HISS gives Ag on Ga's site in wurtzite GaN (P63mc) (net spin 2 μB at charge 0 and 1 μB at charge -1) (remark: such values missed their lab check) a vertical emission energy for recombination of a conduction band electron with the defect in charge state 0 of 2.12 eV, a vertical absorption energy for exciting an electron from the defect at charge -1 to the conduction band of 3.02 eV, a vertical emission energy for radiative hole capture at charge state -1 of 1.03 eV and a vertical photoionisation energy for hole release from charge state 0 of 1.94 eV. RPBE//rev-vdW-DF2 gives the reaction MoF6* → MoF5* + F* on Mo/N-terminated β-Mo2N(001) (remark: this method puts whole depositions too far uphill) a ΔrE for separately adsorbed species of -2.12 eV. r²SCAN+rVV10//rev-vdW-DF2 gives the elementary step CoCl₂* + Zn* → CoCl* + ZnCl* on Co(0001) (remark: the same calculation in rev-vdW-DF2 missed its lab check; the saddle is only one stage's, and another may be higher; DFT didn't follow the whole path; the saddle is mainly another motion than the bond's breaking) an ETS − EIS, with the reactants adsorbed separately as the initial state of 0.16 eV. HSE predicts that H_i near the m-HfO₂(001)/a-SiO₂ interface (3.4 Å into the amorphous SiO2 from interface 2, bonded to 1 O at charge +1, bonded to 1 Si at charge -1, Fermi level at the VBM of monoclinic HfO2, against H2 molecules) (remark: one site in one model; its depth differs with its charge; not checked against measurements) has a formation energy, charge state +1 of -3.11 eV. ωB97X-D3(BJ) predicts that gaseous SiFBrI⁻ (singlet, anion of: bromofluoroiodosilyl radical) has a d(Si–F) of 1.649 Å, a d(Si–Br) of 2.381 Å, a d(Si–I) of 2.625 Å, a θ_Br-Si-F of 97 deg, a θ_Br-Si-I of 97 deg and a θ_F-Si-I of 97 deg. CCSD(T)//ωB97X-D3(BJ) predicts that the gas-phase ion-pair formation e⁻ + SeOBr2 → SeOBr⁺ + Br⁻ + e⁻ (remark: not checked against measurements) has a minimum energy thermochemically required for the reaction at 0 K of 7.64 eV. scalar-relativistic r²SCAN predicts that an isolated pair of neutral Ca and La atoms (lowest electronic state found, positive if the La end is positive) has a μ at 0.25 Å separation of -0.60 D, a μ at 0.3 Å separation of 0.85 D, a μ at 0.35 Å separation of -0.49 D, a μ at 0.4 Å separation of -1.54 D, a μ at 0.45 Å separation of -1.42 D and a μ at 0.5 Å separation of 0.43 D. rev-vdW-DF2 predicts that Al(CH₃)₂Cl* + TiCl₄* -> Al(CH₃)₂Cl₂* + TiCl₃* on γ-TiAl(110) with Al termination (remark: this method puts whole depositions too far uphill) has a ΔrE for separately adsorbed species of 0.50 eV. rev-vdW-DF2 predicts that RuO₃(a) → RuO₂(a) + O(a) on the Ru(0001) surface with a preadsorbed iodine density of 5.9 atoms/nm² (lateral cell area: 1.02 nm²) (remark: this method missed its lab check on clean surfaces' barriers; the saddle has no imaginary mode on a rigid slab) has a forward barrier Ea,fwd, referenced to the adsorbed reactant of 0.10 eV, a reverse barrier height, Eb,rev, from products at infinite separation on the surface of 1.23 eV and a ΔETS relative to the clean surface (gas-phase reference for both) of 1.78 eV. r²SCAN gives a free-standing 0.59 nm thick (101) film of MoSi2 (I4/mmm) (6 atomic layers, both faces Si-terminated and cut 0.99 Å above the next Mo layer, with 7.4 F atoms/nm² adsorbed in an ordered layer on the top face) a perpendicular offset Δz of F above the highest-lying atom of the film of 1.22 Å and a shortest F–Si adsorbate–substrate distance of 1.67 Å. rev-vdW-DF2 predicts that CF3C(O)O adsorbed on Ir(111) has a Bader charge on the adsorbate (net) of -0.53 e, an adsorption-induced work function shift Δφ for a surface area of 1.03 nm² per adsorbate of 0.15 eV and a highest-frequency harmonic mode of the adsorbate of 1539 cm⁻¹. PBE0-D3(BJ) predicts that the gas-phase reaction Hf(MeCp)I3 → Hf(MeCp)I2 + I has an initial-state Hf-I bond length for the ligand that is lost of 2.713 Å, a Wiberg-Mayer bond order to the leaving group (total) of 1.07, a relaxed force constant of the bond that breaks of 152 N/m, a net Bader charge on the leaving group in the reactant of -0.56 e and an electronic dissociation energy to unrelaxed fragments of 404 kJ mol⁻¹.